Simulation summary

HfTiNi2Cu2In2 (P-4m2), neutral Ti-on-Hf antisite defect, 32-atom cell by r2SCAN => density of states within about 0.4 eV of the Fermi level 0.474 states/eV per atom
Ca2GaAl2 (C2/m), neutral Ga-on-Al antisite defect (9-fold site), 30-atom cell by r2SCAN => density of states within about 0.4 eV of the Fermi level 0.412 states/eV per atom
Sr2Mg4Sn3Ge (C222), Sb substituting for Sn (4-fold site), 1 in 9 by MS-B86bl => density of states within about 0.4 eV of the Fermi level 0.223 states/eV per atom
MoAs2 (C2/m), Al substituting for Mo, 1 in 12 by HSE06 => density of states within about 0.4 eV of the Fermi level 0.252 states/eV per atom
HfMo2N3 (P6_322), neutral Mo monovacancy (site 2 of 2), 36-atom cell by r2SCAN => density of states within about 0.4 eV of the Fermi level 0.373 states/eV per atom
Ti2Co4Al3 (P-3m1) by N12 => density of states within about 0.4 eV of the Fermi level 0.740 states/eV per atom, spin polarisation near the Fermi level 9.55 %, largest spin moment on one atom 0.429 μB
Zr4AuAs (P4/mcc) by r2SCAN+SOC => density of states within about 0.4 eV of the Fermi level 0.736 states/eV per atom
Pt2CuAl3 (P-4m2) by HISS => density of states within about 0.4 eV of the Fermi level 0.304 states/eV per atom
YRhGa (Pnma), neutral Ga-on-Rh antisite defect, 24-atom cell by SG4 => density of states within about 0.4 eV of the Fermi level 0.554 states/eV per atom
Au3In4Sn2 (P-3m1), neutral Au-on-Sn antisite, 36-atom cell by r2SCAN => density of states within about 0.4 eV of the Fermi level 0.347 states/eV per atom
ordered Ta1.5Nb1.5Mo (R-3m) by HSE12+SOC => density of states within about 0.4 eV of the Fermi level 0.873 states/eV per atom, energy of mixing from Ta3Mo5 and Ta3Nb5 in the Im-3m structure 39.05 meV/atom
ZrTi3CrC5 (R3m) by r2SCAN+rVV10 => density of states within about 0.4 eV of the Fermi level 0.336 states/eV per atom
Ir2Rh3Pt2 (C2/m) by PBEsol => density of states within about 0.4 eV of the Fermi level 1.322 states/eV per atom, shear modulus (Hill average) 167.6 GPa, Young's modulus (Hill average) 428.1 GPa, highest zone-centre vibration of the computed cell 219.6 cm⁻¹, Poisson's ratio (Hill average) 0.277, longitudinal speed of sound in a polycrystal 5.455 km/s
Sc5Sn3 (P6_3/mcm), Ge on the Sn site, 8.33% Ge by BEEF-vdW => density of states within about 0.4 eV of the Fermi level 0.781 states/eV per atom
BaPtBiO6 (P312), neutral O vacancy, 27-atom cell by PBEsol => density of states within about 0.4 eV of the Fermi level 0.498 states/eV per atom
V3Pd2 (I4/mmm) by r2SCAN+D3(BJ)-ATM => density of states within about 0.4 eV of the Fermi level 0.850 states/eV per atom
CaInN (P4/nmm) by AM05 => density of states within about 0.4 eV of the Fermi level 0.112 states/eV per atom
Ru2NiB2 (P4/mbm), neutral H interstitial, 40-atom cell by HSE06 => density of states within about 0.4 eV of the Fermi level 0.412 states/eV per atom
ScTi3 (P6_3/mmc), neutral Ti monovacancy, 24-atom cell by r2SCAN => density of states within about 0.4 eV of the Fermi level 1.238 states/eV per atom
Mn2PtNi9 (Cmmm) by r2SCAN => density of states within about 0.4 eV of the Fermi level 0.814 states/eV per atom, spin polarisation near the Fermi level -54.52 %, largest spin moment on one atom 3.700 μB
Ti2IrRhCo2Al2 (P-4m2), Fe substituting for Co (site 1 of 2), 1 in 8 by PBEsol => density of states within about 0.4 eV of the Fermi level 0.536 states/eV per atom, spin polarisation near the Fermi level 35.46 %, net spin moment of the cell 6.627 μB, largest spin moment on one atom 0.862 μB
L12 CoPt3, Zr on the Co site, 1 in 8 by PBEsol => density of states within about 0.4 eV of the Fermi level 1.296 states/eV per atom, spin polarisation near the Fermi level -42.95 %, largest spin moment on one atom 2.008 μB
Ni4Cu3Al (Pmm2) by LDA => density of states within about 0.4 eV of the Fermi level 0.795 states/eV per atom
La2Ir4ZnGe3 (P-4m2), neutral La vacancy, 30-atom cell by mBEEF => density of states within about 0.4 eV of the Fermi level 0.485 states/eV per atom
Hf4C3S (R-3m), neutral C-on-S antisite defect, 32-atom cell by HSE06 => density of states within about 0.4 eV of the Fermi level 0.181 states/eV per atom
MnFe6Ga (P-6m2), neutral Fe monovacancy (site 2 of 2), 24-atom cell by PBEsol (remark: doubtful) => density of states within about 0.4 eV of the Fermi level 1.054 states/eV per atom, spin polarisation near the Fermi level -6.63 %, net spin moment of the cell 16.87 μB, largest spin moment on one atom 2.711 μB
HfRhCoIn (I-4m2), Cu on the Rh site, 1 in 8 by PBEsol => density of states within about 0.4 eV of the Fermi level 0.564 states/eV per atom, spin polarisation near the Fermi level -0.20 %, net spin moment of the cell 0.115 μB, largest spin moment on one atom 0.978 μB
Y5Si3 (P63/mcm), Pb substituting for Si, 1 in 12 by optB86b-vdW => density of states within about 0.4 eV of the Fermi level 0.671 states/eV per atom
LaCoC (P2_1/c) by OFR2 => density of states within about 0.4 eV of the Fermi level 0.518 states/eV per atom
W2Co4NiPt (Cmmm) by BEEF-vdW => density of states within about 0.4 eV of the Fermi level 0.929 states/eV per atom
Ca3LaNi8 (R3m) by PBEsol => density of states within about 0.4 eV of the Fermi level 0.772 states/eV per atom
Ti3Fe (Cmcm), neutral Ti monovacancy (15-fold site), 24-atom cell by HSE12s => density of states within about 0.4 eV of the Fermi level 0.798 states/eV per atom